According to r2SCAN+D3(BJ), neutral V_S (site 5 of 6) in S3 Sn2 Te1 in #156 (48-atom simulation cell, with respect to the elemental phases) has a formation energy of 2.0 eV. At the HSE06 level, neutral Sn_Rh (site 3 of 3) in Cu1 La2 Rh4 Sn3 in #115 (30-atom simulation cell, with respect to the elemental phases) (remark: doubtful: it includes the strain energy of another functional's geometry) shows a formation energy of 0.8 eV. At the r2SCAN+rVV10 level, neutral V_Cl (next to 1 Mn) in Cl4 Fr2 Mn1 in #139 (28-atom simulation cell, with respect to the elemental phases) shows a formation energy of 4.7 eV. According to PBEsol, neutral V_Cu (10-fold site) in Ca1 Cu6 Sb4 in #143 (33-atom simulation cell, with respect to the elemental phases) has a formation energy of 0.3 eV.